DFT results

SiO$_{2}$ model cluster Si(OH)F$_{2}$-OSiH$_{3}$ at the second transition state of its silicon–oxygen bond scission by H$_{3}$PO$_{4}$ in aqueous medium, 6 further explicit waters, etchant at 1 mol/L, associative path; at this point: H transfer / B3LYP-D4/C-PCM / internuclear distance of the scissile Si–O bond to the leaving group: 1.866 Å / abs(ν$_{imag}$): 420 cm⁻¹
the first transition state in the aqueous cleavage of the Si-O bond of SiH(SiH3)2-OH (a cluster model of silicon) by OH⁻, 3 further explicit waters, etchant at 1 mol/L, associative path; at this point: Si-O forms / B3LYP-D4/C-PCM / internuclear distance of the scissile Si–O bond to the leaving group: 1.677 Å / abs(ν$_{imag}$): 82 cm⁻¹ / length of the forming Si–O bond: 2.826 Å / attack angle relative to the bond to the leaving group: 70 degrees
second transition structure along the aqueous reaction pathway for water-induced Si–O scission in SiO$_{2}$ modeled as a Si(OH)F$_{2}$-OSiH$_{3}$ cluster, 6 further explicit waters, in pure water, associative path; at this point: H transfer / B3LYP-D4/C-PCM / internuclear distance of the scissile Si–O bond to the leaving group: 1.654 Å / abs(ν$_{imag}$): 381 cm⁻¹
INT3 of Si-O bond hydrolysis in the Si(OSiH$_{3}$)$_{2}$(OH)-OH cluster model of SiO$_{2}$ in water, 3 further explicit waters, in pure water, associative path; at this point: adduct / B3LYP-D4/C-PCM / internuclear distance of the scissile Si–O bond to the leaving group: 1.957 Å
the reactant complex of the gas-phase ligand exchange Cu(P(CH3)3)(acac) + SiH2Cl2 → Cu(P(CH3)3)Cl + SiH2ClOC(CH3)(CHC(CH3)(O)), singlet; acac: acetylacetonate / ωB97X-D3(BJ) / Si-O bond distance (bond that forms during the reaction): 2.00 Å / bond order (Mayer) of the Si–O bond formed on going from reactants to products: 0.46
the first transition state in the aqueous cleavage of the Si-O bond of Si(OH)2F-OSi(OH)3 (a cluster model of SiO2) by acid hydrolysis with H3O⁺, 1 further explicit water, etchant at 1 mol/L, associative path; at this point: Si-O forms / B3LYP-D4/C-PCM / internuclear distance of the scissile Si–O bond to the leaving group: 1.624 Å / abs(ν$_{imag}$): 111 cm⁻¹ / length of the forming Si–O bond: 2.224 Å / attack angle relative to the bond to the leaving group: 83 degrees
second transition state in the aqueous cleavage of the Si-O bond of SiF3-OH by H2PO4⁻, 3 further explicit waters, etchant at 1 mol/L, associative path; at this point: H transfer / B3LYP-D4/C-PCM / internuclear distance of the scissile Si–O bond to the leaving group: 1.767 Å / abs(ν$_{imag}$): 608 cm⁻¹
the first transition state in the aqueous cleavage of the Si-O bond of Si(OSiH3)(OH)2-OSiH3 (a cluster model of SiO2) by H3PO4, 6 further explicit waters, etchant at 1 mol/L, associative path; at this point: Si-O forms / B3LYP-D4/C-PCM / internuclear distance of the scissile Si–O bond to the leaving group: 1.651 Å / abs(ν$_{imag}$): 109 cm⁻¹ / length of the forming Si–O bond: 2.296 Å / attack angle relative to the bond to the leaving group: 83 degrees
fourth intermediate in the aqueous cleavage of the Si-O bond of SiF3-OSi(OH)3 (a cluster model of SiO2) by H3PO4, 4 further explicit waters, etchant at 1 mol/L, associative path; at this point: adduct / B3LYP-D4/C-PCM / internuclear distance of the scissile Si–O bond to the leaving group: 2.012 Å
first transition state in the aqueous cleavage of the Si-O bond of Si(OH)2-O in the ring Si(OH)2O(SiH2O) (a cluster model of strained SiO2) by HF2⁻ with NH4⁺, 3 further explicit waters, etchant at 1 mol/L, its parts already together, associative path; at this point: Si-F forms and H transfer / B3LYP-D4/C-PCM / internuclear distance of the scissile Si–O bond to the leaving group: 1.706 Å / abs(ν$_{imag}$): 158 cm⁻¹ / length of the forming Si–F bond: 2.285 Å / attack angle relative to the bond to the leaving group: 78 degrees
IM2 (aqueous Si–O cleavage by HF$_{2}$⁻, SiF$_{3}$-OSiH$_{3}$ cluster model of SiO$_{2}$), 6 further explicit waters, etchant at 1 mol/L, associative path; at this point: adduct / B3LYP-D4/C-PCM / internuclear distance of the scissile Si–O bond to the leaving group: 1.782 Å
second intermediate in the aqueous cleavage of the Si-O bond of SiF3-OHf(OH)3 (a cluster model of a silicate of Hf) by water (helped by H3PO4), 3 further explicit waters, etchant at 1 mol/L, associative path; at this point: adduct / B3LYP-D4/C-PCM / internuclear distance of the scissile Si–O bond to the leaving group: 1.695 Å
the second transition state in the aqueous cleavage of the Si-O bond of Si(CH3)(OH)2-OSi(OH)3 (a cluster model of a low-k organosilicate) by HF with HCl, 3 further explicit waters, etchant at 1 mol/L, its parts already together, associative path; at this point: H transfer / B3LYP-D4/C-PCM / internuclear distance of the scissile Si–O bond to the leaving group: 1.839 Å / abs(ν$_{imag}$): 192 cm⁻¹
second intermediate in the aqueous cleavage of the Si-O bond of Si(OH)2-O in the ring Si(OH)2O(SiH2O)4 (a cluster model of SiO2) by HF2⁻ with NH4⁺, 3 further explicit waters, etchant at 1 mol/L, its parts already together, associative path; at this point: adduct / B3LYP-D4/C-PCM / internuclear distance of the scissile Si–O bond to the leaving group: 1.932 Å / Si-F bond length (entering group): 1.683 Å / angle between the newly formed bond and the leaving-group bond: 178 degrees
the first intermediate in the aqueous cleavage of the Si-O bond of SiF3-OAl(OH)3⁻ (a cluster model of a silicate of Al) by water, 3 further explicit waters, in pure water, associative path; at this point: adduct / B3LYP-D4/C-PCM / internuclear distance of the scissile Si–O bond to the leaving group: 1.591 Å
the second transition state in the aqueous cleavage of the Si-O bond of Si(OSiH3)3-OH (a cluster model of SiO2) by NH3, 3 further explicit waters, etchant at 1 mol/L, associative path; at this point: 2 H transfers / B3LYP-D4/C-PCM / internuclear distance of the scissile Si–O bond to the leaving group: 1.707 Å / abs(ν$_{imag}$): 714 cm⁻¹